Relaxed structures from a DFT study of interstitial H near the interface of nitrided SiO2 on 4H-SiC(11-20)

They can include metastable forms and reference structures, such as a clean host or a free molecule. Learned potentials proposed many of the starting structures, and made any amorphous part.

A periodic cell (C68H5N12O60Si107, net moment 1 μB), relaxed in r2SCAN:
252
Lattice="10.6618 0 0 0 10.0772 0 0.2082 1.0451 27.3764" pbc="T T T"
C 2.721 2.125 0.55
Si 2.632 0.166 0.593
Si 0.945 2.874 0.625
Si 8.013 0.391 0.73
Si 9.949 5.381 0.677
Si 6.193 7.809 0.705
C 6.3 9.682 0.697
Si 6.265 2.845 0.773
N 0.873 4.637 0.844
Si 4.585 5.278 0.767
Si 0.936 7.834 0.767
N 1.004 9.598 0.843
N 7.85 2.143 0.901
N 6.209 4.598 0.888
N 4.62 7.03 0.898
N 10.009 7.131 0.894
C 0.038 2.119 2.121
C 8.931 4.66 2.116
C 7.202 7.163 2.143
C 3.615 9.651 2.119
Si 0.072 0.23 2.162
Si 5.372 0.255 2.193
C 5.344 2.138 2.235
Si 3.579 2.737 2.19
Si 8.909 2.769 2.166
C 3.58 4.633 2.209
Si 1.817 5.265 2.195
Si 7.162 5.276 2.189
C 1.872 7.145 2.214
Si 3.642 7.744 2.2
Si 8.977 7.791 2.175
C 8.959 9.691 2.156
Si 2.716 0.209 3.7
Si 8.066 0.239 3.729
C 2.69 2.108 3.713
C 8.06 2.141 3.74
Si 0.915 2.742 3.71
C 0.932 4.635 3.739
Si 9.819 5.273 3.719
C 9.827 7.174 3.742
Si 0.954 7.784 3.747
Si 6.295 7.789 3.724
C 0.935 9.677 3.73
C 6.283 9.681 3.72
Si 6.268 2.757 3.753
C 6.282 4.651 3.751
Si 4.491 5.265 3.753
C 4.515 7.165 3.756
Si 0.057 0.229 5.272
Si 5.39 0.228 5.263
C 0.045 2.122 5.261
C 5.377 2.124 5.277
Si 3.596 2.74 5.26
Si 8.935 2.751 5.278
C 3.601 4.63 5.281
C 8.936 4.64 5.265
Si 1.824 5.262 5.276
Si 7.161 5.272 5.283
C 1.839 7.159 5.279
C 7.172 7.166 5.267
Si 3.617 7.785 5.28
Si 8.946 7.789 5.277
C 3.611 9.674 5.252
C 8.942 9.678 5.269
C 2.712 2.12 6.8
C 8.043 2.125 6.815
Si 0.936 2.744 6.801
Si 6.266 2.749 6.812
C 0.939 4.633 6.815
C 6.271 4.638 6.821
Si 4.494 5.264 6.818
Si 9.827 5.268 6.809
C 4.501 7.16 6.817
C 9.833 7.162 6.812
Si 0.948 7.784 6.812
Si 6.277 7.787 6.804
C 0.943 9.673 6.814
C 6.274 9.675 6.803
Si 2.719 10.304 6.799
Si 8.051 10.308 6.808
C 5.375 2.124 8.341
C 10.708 2.119 8.339
Si 3.599 2.744 8.342
C 1.837 7.158 8.344
C 7.169 7.162 8.337
Si 8.944 7.784 8.346
C 3.607 9.672 8.34
C 8.94 9.673 8.347
Si 5.383 10.306 8.338
Si 8.932 2.744 8.353
C 3.604 4.633 8.355
C 8.936 4.633 8.35
Si 1.828 5.263 8.352
Si 7.162 5.269 8.356
Si 3.612 7.783 8.352
Si 10.716 10.303 8.356
C 2.71 2.12 9.877
C 8.032 2.121 9.889
Si 0.928 2.736 9.88
Si 6.26 2.748 9.876
C 0.937 4.627 9.889
C 6.273 4.637 9.9
Si 4.497 5.265 9.893
Si 9.822 5.261 9.892
C 4.51 7.157 9.888
C 9.837 7.156 9.878
Si 0.955 7.778 9.881
Si 6.284 7.786 9.872
C 0.943 9.668 9.906
C 6.273 9.674 9.87
Si 2.721 10.3 9.884
Si 8.049 10.304 9.886
C 5.378 2.134 11.409
C 10.675 2.11 11.4
Si 3.588 2.748 11.422
Si 8.909 2.733 11.435
C 3.619 4.641 11.44
C 8.925 4.628 11.442
Si 1.834 5.249 11.424
Si 7.152 5.277 11.443
C 1.851 7.154 11.403
C 7.174 7.171 11.404
Si 3.633 7.777 11.43
Si 8.963 7.783 11.414
C 3.612 9.663 11.42
C 8.929 9.674 11.429
Si 5.392 10.309 11.403
Si 10.706 10.288 11.455
C 2.583 2.062 12.859
C 9.89 7.151 12.944
Si 2.685 10.288 12.946
C 8.023 2.119 13.016
Si 0.859 2.699 12.956
Si 6.255 2.758 12.955
C 0.947 4.602 12.977
C 6.268 4.654 13.046
Si 4.48 5.283 12.998
Si 9.853 5.267 12.956
C 4.554 7.169 13.005
Si 0.995 7.759 12.962
Si 6.317 7.8 12.96
C 6.285 9.693 12.954
Si 8.066 10.292 12.999
C 0.936 9.64 13.054
H 3.023 2.4 13.783
N 5.243 2.135 14.238
N 2.017 7.079 14.232
N 7.337 7.157 14.246
N 10.573 1.994 14.295
N 9.011 9.576 14.337
N 3.547 4.653 14.376
Si 1.902 5.336 14.428
Si 8.948 7.817 14.419
Si 5.323 10.457 14.368
Si 8.991 2.756 14.517
C 9.003 4.661 14.545
Si 7.261 5.412 14.482
Si 3.585 7.819 14.472
C 3.625 9.693 14.45
Si 10.603 10.322 14.54
Si 4.428 3.344 15.205
H 3.101 10.069 15.341
O 6.304 10.165 15.614
O 0.925 5.135 15.739
O 9.65 7.105 15.733
H 8.408 2.254 15.782
O 6.552 5.139 15.911
Si 9.987 5.495 15.915
O 4.2 7.361 15.911
O 0.45 9.917 16.065
O 3.388 2.637 16.291
Si 6.306 10.128 17.202
O 4.158 4.873 17.348
Si 5.781 5.186 17.319
O 9.545 5.063 17.412
Si 4.609 7.676 17.443
O 5.049 9.218 17.635
Si 3.377 3.485 17.7
O 7.695 9.49 17.658
Si 0.513 10.028 17.697
O 6.234 1.532 17.804
O 5.853 6.712 17.84
O 0.368 1.514 18.074
O 1.878 3.668 18.212
O 6.47 4.111 18.302
O 1.926 9.515 18.294
O 3.376 7.401 18.45
O 10.046 9.197 18.529
Si 5.87 2.707 18.833
O 4.248 2.775 18.871
Si 0.89 2.684 19.044
Si 9.852 5.045 18.997
Si 8.513 9.344 19.031
O 0.418 6.058 19.33
Si 2.714 8.566 19.349
O 10.263 3.553 19.476
O 7.883 8.069 19.795
O 8.592 5.535 19.898
O 8.33 10.623 20.016
O 3.922 9.356 20.073
O 1.741 2.109 20.285
O 6.477 2.441 20.282
O 1.761 7.948 20.504
Si 0.648 6.814 20.749
Si 8.419 6.903 20.766
Si 7.266 1.243 21.021
O 9.887 7.429 21.237
O 6.141 10.214 21.434
Si 4.56 9.824 21.474
O 3.739 1.08 21.849
Si 2.321 1.832 21.754
O 1.037 5.742 21.907
O 7.452 6.652 22.026
O 8.095 1.949 22.221
O 1.17 0.95 22.483
O 4.321 8.622 22.529
O 2.593 3.183 22.612
O 9.703 4.131 22.68
O 7.024 4.237 22.954
Si 8.348 3.3 23.091
Si 0.196 5.185 23.18
Si 6.844 5.818 23.29
O 5.307 6.328 23.548
Si 4.95 7.907 23.831
O 10.187 6.4 23.978
O 6.404 8.559 24.045
Si 1.012 10.846 24.08
Si 2.306 3.403 24.191
O 1.224 4.584 24.265
O 10.121 10.735 24.438
O 1.896 9.591 24.538
O 8.599 2.827 24.629
O 7.694 6.016 24.663
O 1.631 2.074 24.817
O 7.553 10.55 25.029
O 3.611 3.73 25.071
Si 9.101 6.687 25.117
O 4.013 8.235 25.122
O 8.892 8.288 25.058
Si 8.895 1.351 25.213
Si 7.432 8.958 25.198
Si 2.852 9.172 25.769
Si 4.045 3.984 26.605
O 9.533 6.129 26.574
O 6.897 8.4 26.611
O 3.397 10.491 26.608
O 9.183 1.3 26.796
O 5.597 3.465 26.819
H 0.407 3.612 26.768
O 4.112 5.612 26.832
O 1.899 8.358 26.795
H 5.972 11.076 27.182

A periodic cell (C68H5N12O60Si107, net moment 1 μB), relaxed in r2SCAN:
252
Lattice="10.6618 0 0 0 10.0772 0 0.2082 1.0451 27.3764" pbc="T T T"
Si 2.635 0.173 0.595
C 2.725 2.133 0.558
Si 0.949 2.883 0.632
Si 8.017 0.403 0.725
Si 9.951 5.389 0.678
Si 6.198 7.818 0.708
C 6.303 9.692 0.699
Si 6.268 2.856 0.778
N 0.877 4.646 0.848
Si 4.588 5.289 0.773
Si 0.935 7.844 0.769
N 1.006 9.607 0.848
N 7.854 2.154 0.905
N 6.213 4.609 0.893
N 4.624 7.041 0.903
N 10.01 7.139 0.896
C 0.042 2.131 2.129
C 8.935 4.67 2.12
C 7.205 7.174 2.15
C 3.619 9.662 2.125
Si 0.076 0.241 2.168
Si 5.376 0.266 2.197
C 5.348 2.149 2.241
Si 3.583 2.747 2.198
Si 8.912 2.78 2.172
C 3.583 4.644 2.215
Si 1.82 5.276 2.199
Si 7.165 5.287 2.194
C 1.874 7.157 2.218
Si 3.646 7.756 2.205
Si 8.98 7.802 2.178
C 8.963 9.703 2.155
Si 2.72 0.221 3.708
Si 8.07 0.251 3.732
C 2.695 2.121 3.722
C 8.065 2.154 3.747
Si 0.919 2.755 3.719
C 0.935 4.648 3.744
Si 9.822 5.286 3.723
C 9.831 7.187 3.747
Si 6.299 7.802 3.73
C 0.939 9.69 3.738
C 6.287 9.694 3.726
Si 6.272 2.77 3.759
C 6.285 4.664 3.755
Si 4.495 5.277 3.758
C 4.517 7.178 3.763
Si 0.958 7.797 3.752
Si 0.061 0.243 5.28
Si 5.395 0.242 5.27
C 0.051 2.136 5.272
C 5.382 2.138 5.285
Si 3.6 2.754 5.27
Si 8.94 2.764 5.286
C 3.605 4.644 5.286
C 8.94 4.654 5.271
Si 1.827 5.276 5.28
Si 7.165 5.286 5.287
C 1.842 7.174 5.285
C 7.176 7.181 5.273
Si 3.62 7.799 5.287
Si 8.95 7.803 5.283
C 3.615 9.688 5.262
C 8.946 9.692 5.276
C 2.718 2.136 6.815
C 8.05 2.14 6.825
Si 0.941 2.759 6.815
Si 6.273 2.764 6.82
C 0.943 4.648 6.818
C 6.275 4.653 6.823
Si 4.497 5.279 6.822
Si 9.831 5.283 6.814
C 4.505 7.175 6.825
C 9.837 7.178 6.82
Si 0.951 7.801 6.819
Si 6.281 7.802 6.811
C 0.948 9.689 6.825
C 6.278 9.69 6.81
Si 2.723 10.319 6.811
Si 8.056 10.323 6.816
C 7.171 7.178 8.345
Si 5.39 10.323 8.347
C 5.384 2.14 8.351
C 10.714 2.135 8.356
Si 3.61 2.761 8.355
Si 8.938 2.76 8.366
C 8.938 4.649 8.354
C 3.608 4.651 8.359
Si 1.831 5.284 8.351
Si 7.165 5.284 8.356
C 1.841 7.177 8.351
Si 3.617 7.801 8.36
Si 8.947 7.801 8.354
C 3.613 9.688 8.354
C 8.945 9.69 8.357
Si 10.722 10.32 8.37
C 2.724 2.121 9.891
C 8.043 2.138 9.908
Si 0.938 2.758 9.906
Si 6.266 2.766 9.89
C 0.93 4.659 9.877
C 6.277 4.654 9.894
Si 4.506 5.288 9.891
Si 9.819 5.28 9.895
C 4.512 7.183 9.9
C 9.838 7.175 9.888
Si 0.957 7.794 9.891
Si 6.288 7.804 9.883
C 0.948 9.684 9.921
C 6.28 9.692 9.879
Si 2.727 10.31 9.905
Si 8.057 10.321 9.898
C 10.69 2.118 11.445
C 5.384 2.15 11.423
C 8.925 4.643 11.445
C 3.644 4.677 11.435
Si 1.836 5.262 11.428
Si 7.151 5.288 11.436
C 1.85 7.179 11.416
C 7.177 7.184 11.415
Si 3.632 7.799 11.448
Si 8.964 7.801 11.424
C 8.939 9.691 11.441
Si 5.4 10.326 11.413
Si 8.915 2.748 11.463
Si 3.584 2.772 11.455
H 1.825 3.391 11.479
C 3.613 9.696 11.456
Si 10.719 10.303 11.476
C 8.019 2.127 13.042
Si 0.887 2.719 13.023
Si 6.251 2.773 12.98
C 0.92 4.639 13
C 6.27 4.662 13.018
Si 4.488 5.295 13.002
Si 9.837 5.288 12.961
C 4.555 7.176 13.018
C 9.887 7.173 12.957
Si 0.997 7.788 12.974
Si 6.321 7.8 12.975
C 6.295 9.694 12.952
Si 2.708 10.329 13.009
Si 8.071 10.3 13.011
C 2.671 2.131 13.067
C 0.951 9.676 13.081
N 2.016 7.109 14.243
N 10.569 2.001 14.337
N 5.229 2.144 14.262
N 3.493 4.627 14.314
N 7.323 7.14 14.276
N 9.009 9.579 14.35
Si 1.884 5.377 14.422
Si 8.936 7.818 14.438
Si 5.352 10.457 14.373
Si 8.986 2.765 14.542
Si 3.649 2.875 14.48
C 8.996 4.669 14.55
Si 7.241 5.38 14.468
Si 3.593 7.822 14.483
C 3.655 9.685 14.487
Si 10.598 10.327 14.569
H 3.143 10.042 15.391
O 6.354 10.113 15.584
O 0.921 5.158 15.742
O 9.644 7.111 15.748
H 8.399 2.274 15.808
O 6.456 4.931 15.809
Si 9.979 5.5 15.92
O 4.186 7.314 15.909
O 3.15 2.525 16.008
O 0.443 9.889 16.084
O 4.154 4.685 17.137
Si 5.739 5.05 17.234
Si 6.396 10.015 17.166
Si 3.336 3.323 17.425
O 9.533 5.053 17.411
Si 4.639 7.594 17.433
O 5.137 9.119 17.625
O 7.776 9.335 17.592
Si 0.533 9.97 17.717
O 6.411 1.412 17.776
O 5.843 6.565 17.773
O 0.388 1.444 18.12
O 1.899 3.579 18.09
O 6.409 3.998 18.254
O 1.959 9.439 18.269
O 4.221 2.505 18.519
O 3.424 7.334 18.464
O 10.082 9.142 18.575
Si 5.831 2.564 18.72
Si 0.94 2.658 19.015
Si 9.869 5.019 18.991
Si 8.528 9.277 19.014
O 0.43 6.042 19.315
Si 2.745 8.508 19.342
O 10.317 3.534 19.448
O 7.887 8.019 19.797
O 8.614 5.487 19.912
O 8.267 10.585 19.947
O 3.946 9.311 20.064
O 6.307 2.325 20.228
O 1.809 2.144 20.274
O 1.784 7.909 20.501
Si 0.659 6.786 20.741
Si 8.43 6.861 20.773
Si 7.209 1.201 20.967
O 9.898 7.399 21.234
Si 4.562 9.776 21.478
O 6.147 10.143 21.46
Si 2.349 1.827 21.748
O 3.746 1.037 21.843
O 1.038 5.708 21.896
O 7.461 6.625 22.035
O 8.059 1.958 22.123
O 1.176 0.964 22.471
O 4.303 8.58 22.536
O 2.643 3.164 22.621
O 9.687 4.111 22.641
O 7.006 4.216 22.939
Si 8.331 3.275 23.038
Si 0.184 5.152 23.161
Si 6.84 5.792 23.294
O 5.304 6.303 23.557
Si 4.942 7.88 23.841
O 10.179 6.363 23.969
O 6.395 8.531 24.053
Si 1.025 10.838 24.068
Si 2.318 3.389 24.19
O 1.208 4.544 24.245
O 10.137 10.715 24.437
O 1.914 9.584 24.521
O 8.591 2.788 24.568
O 7.691 5.982 24.669
O 1.65 2.056 24.817
O 8.889 8.259 25.044
O 7.562 10.525 25.012
O 3.606 3.743 25.082
Si 9.099 6.659 25.113
O 4.012 8.22 25.136
Si 8.898 1.333 25.192
Si 7.434 8.935 25.195
Si 2.854 9.171 25.769
Si 4.046 3.994 26.614
O 9.539 6.124 26.576
O 6.909 8.399 26.62
O 3.396 10.492 26.611
O 9.173 1.317 26.779
O 5.599 3.476 26.825
H 0.412 3.618 26.775
O 4.115 5.623 26.839
O 1.89 8.368 26.793
H 5.973 11.084 27.184

A periodic cell (C68H5N12O60Si107, charge +1), relaxed in HSE06:
252
Lattice="10.6618 0 0 0 10.0772 0 0.2082 1.0451 27.3764" pbc="T T T"
Si 2.635 0.172 0.613
C 2.726 2.133 0.58
Si 8.016 0.407 0.738
Si 0.954 2.885 0.653
Si 9.956 5.39 0.691
Si 6.202 7.819 0.725
C 6.306 9.692 0.717
Si 6.266 2.855 0.799
Si 4.594 5.286 0.794
Si 0.941 7.846 0.786
N 7.85 2.153 0.932
N 0.877 4.645 0.87
N 6.214 4.605 0.917
N 4.633 7.036 0.927
N 10.019 7.137 0.919
N 1.01 9.607 0.872
C 0.043 2.13 2.148
C 8.938 4.67 2.134
C 3.623 9.66 2.14
Si 0.079 0.241 2.182
Si 5.379 0.266 2.21
Si 3.584 2.746 2.211
Si 8.914 2.78 2.187
C 3.584 4.643 2.233
Si 1.822 5.275 2.213
Si 7.168 5.286 2.208
C 1.882 7.155 2.233
C 7.212 7.173 2.164
Si 3.652 7.754 2.218
Si 8.986 7.801 2.19
C 8.966 9.703 2.167
C 5.347 2.147 2.261
Si 2.723 0.22 3.715
Si 8.073 0.251 3.737
C 2.695 2.119 3.737
Si 0.921 2.754 3.728
Si 9.826 5.286 3.728
Si 6.304 7.8 3.736
C 6.291 9.693 3.738
C 8.066 2.153 3.762
Si 6.275 2.77 3.769
C 0.937 4.647 3.758
C 6.288 4.663 3.769
Si 4.499 5.277 3.766
C 4.524 7.177 3.776
C 9.837 7.186 3.759
Si 0.962 7.796 3.758
C 0.943 9.689 3.751
Si 0.064 0.243 5.285
Si 5.398 0.242 5.272
C 0.052 2.136 5.286
C 5.384 2.137 5.296
Si 3.603 2.753 5.275
Si 8.943 2.765 5.291
C 3.608 4.643 5.296
C 8.943 4.654 5.278
Si 1.832 5.276 5.284
Si 7.17 5.287 5.29
C 1.848 7.173 5.294
C 7.182 7.18 5.281
Si 3.625 7.8 5.291
Si 8.955 7.803 5.285
C 3.619 9.689 5.27
C 8.95 9.692 5.283
C 2.72 2.136 6.825
C 8.052 2.14 6.834
Si 0.946 2.76 6.816
Si 6.275 2.765 6.82
C 0.946 4.648 6.826
C 6.279 4.653 6.829
Si 4.502 5.281 6.82
Si 9.836 5.284 6.81
C 4.511 7.176 6.831
C 9.843 7.177 6.823
Si 0.956 7.8 6.816
Si 6.286 7.803 6.808
C 0.952 9.689 6.831
C 6.282 9.691 6.815
Si 2.727 10.32 6.81
Si 8.058 10.323 6.813
Si 1.837 5.282 8.348
C 7.179 7.179 8.344
Si 8.953 7.801 8.345
Si 5.392 10.324 8.341
C 5.385 2.14 8.357
C 10.718 2.136 8.367
Si 3.611 2.764 8.356
Si 8.942 2.763 8.361
C 3.612 4.652 8.36
C 8.945 4.65 8.356
Si 7.171 5.287 8.35
C 1.847 7.176 8.352
Si 3.622 7.803 8.356
C 3.615 9.693 8.358
C 8.95 9.69 8.357
Si 0.063 10.32 8.364
C 2.719 2.139 9.913
C 8.05 2.138 9.909
Si 0.943 2.759 9.893
Si 6.274 2.769 9.878
C 0.945 4.646 9.892
C 6.281 4.656 9.892
Si 4.508 5.288 9.88
Si 9.831 5.28 9.883
C 4.519 7.183 9.898
C 9.848 7.174 9.882
Si 0.963 7.799 9.875
Si 6.294 7.805 9.87
C 0.955 9.689 9.921
C 6.285 9.693 9.875
Si 2.732 10.32 9.897
Si 8.06 10.321 9.884
C 5.398 2.151 11.418
Si 3.612 2.774 11.436
Si 8.923 2.756 11.444
C 8.93 4.644 11.436
C 3.629 4.663 11.422
Si 1.849 5.282 11.401
Si 7.156 5.292 11.421
C 1.861 7.183 11.401
C 7.186 7.187 11.404
Si 3.643 7.805 11.433
Si 8.97 7.799 11.404
C 3.619 9.703 11.448
C 8.947 9.694 11.432
Si 5.407 10.327 11.399
C 10.703 2.126 11.456
Si 10.721 10.302 11.459
Si 0.948 2.772 12.93
Si 9.847 5.291 12.934
C 9.898 7.173 12.938
Si 1.007 7.781 12.949
C 6.301 9.699 12.942
C 8.046 2.122 13.039
C 2.682 2.152 13.028
Si 6.254 2.776 12.969
C 0.941 4.644 12.955
C 6.274 4.665 13.004
Si 4.489 5.298 12.974
C 4.562 7.179 13.001
Si 6.325 7.802 12.952
Si 2.723 10.341 12.989
Si 8.073 10.291 12.987
C 0.958 9.68 13.069
N 5.231 2.149 14.248
N 2.021 7.114 14.222
N 3.499 4.636 14.287
N 7.328 7.144 14.254
N 9.016 9.572 14.332
N 10.624 2.049 14.409
Si 1.898 5.385 14.388
Si 8.937 7.801 14.409
Si 5.358 10.46 14.363
Si 8.919 2.816 14.529
Si 3.659 2.891 14.456
C 8.999 4.687 14.531
Si 7.233 5.395 14.45
Si 3.6 7.828 14.464
C 3.658 9.696 14.467
Si 10.608 10.224 14.558
H 0.462 2.338 15.258
H 3.156 10.047 15.377
O 6.359 10.123 15.571
O 0.915 5.135 15.689
O 9.66 7.121 15.72
H 8.43 2.286 15.816
O 6.475 4.94 15.797
Si 9.987 5.517 15.908
O 4.177 7.328 15.891
O 3.104 2.549 15.967
O 0.462 9.924 16.078
O 4.161 4.679 17.089
Si 5.738 5.055 17.216
Si 6.39 10.02 17.157
Si 3.336 3.331 17.4
O 9.556 5.072 17.393
Si 4.629 7.601 17.417
O 5.124 9.127 17.595
O 7.76 9.337 17.595
O 6.412 1.423 17.747
O 5.831 6.571 17.745
Si 0.543 9.982 17.736
O 0.434 1.469 18.083
O 1.908 3.59 18.075
O 6.402 4.002 18.23
O 1.952 9.426 18.278
O 3.415 7.335 18.441
O 4.224 2.5 18.469
O 10.065 9.183 18.556
Si 5.829 2.567 18.698
Si 0.953 2.678 19.017
Si 9.872 5.032 18.984
Si 8.513 9.296 19.019
O 0.438 6.035 19.319
Si 2.749 8.492 19.35
O 10.309 3.536 19.406
O 7.897 8.03 19.796
O 8.613 5.504 19.884
O 8.253 10.603 19.94
O 3.956 9.283 20.062
O 6.295 2.332 20.203
O 1.795 2.174 20.285
O 1.787 7.891 20.498
Si 0.66 6.774 20.75
Si 8.431 6.865 20.769
Si 7.196 1.22 20.965
O 9.901 7.395 21.223
O 6.138 10.161 21.448
Si 4.56 9.777 21.475
O 3.734 1.036 21.803
Si 2.347 1.838 21.758
O 1.028 5.7 21.902
O 7.463 6.623 22.023
O 8.043 1.985 22.109
O 1.179 0.975 22.48
O 4.309 8.598 22.545
O 2.666 3.161 22.634
O 9.678 4.12 22.658
O 7 4.231 22.945
Si 8.318 3.287 23.045
Si 0.18 5.153 23.177
Si 6.841 5.808 23.296
O 5.308 6.322 23.555
Si 4.941 7.894 23.851
O 10.19 6.366 23.988
O 6.393 8.538 24.072
Si 1.022 10.85 24.078
Si 2.329 3.393 24.201
O 1.213 4.54 24.242
O 10.135 10.737 24.445
O 1.901 9.593 24.538
O 8.569 2.785 24.567
O 7.7 5.995 24.663
O 1.657 2.062 24.819
O 7.563 10.523 25.029
O 3.604 3.749 25.106
Si 9.104 6.666 25.124
O 4.002 8.236 25.136
O 8.888 8.263 25.059
Si 8.89 1.339 25.201
Si 7.434 8.936 25.211
Si 2.846 9.18 25.779
Si 4.048 3.996 26.635
O 9.542 6.134 26.59
O 6.912 8.406 26.638
O 3.388 10.495 26.628
O 9.163 1.335 26.787
H 0.419 3.62 26.796
O 1.891 8.377 26.808
O 5.597 3.476 26.851
O 4.118 5.621 26.866
H 5.975 11.083 27.203
